Computed values

Crystal  System  Theory  Remark  Nuclear quadrupole coupling constant C_Q of ⁶⁷Zn [MHz]
a-InGaZnO4 obtained at a quenching rate of 270 K ps⁻¹  Zn atom (bonded to 5 O; to 4 O without the defect; 2.99 Å from the defect) at an O vacancy holding one H (charge +1; as H on metal; the missing O was bonded to 1 In and 2 Zn; nearest metals Zn at 1.8 Å, In at 2.2 Å, Zn at 2.3 Å, In at 2.8 Å and Ga at 3.1 Å)  HSE06 on r2SCAN geometries  such values missed their lab check; a learned potential made the glass; includes a lasting rearrangement of the glass  -29.2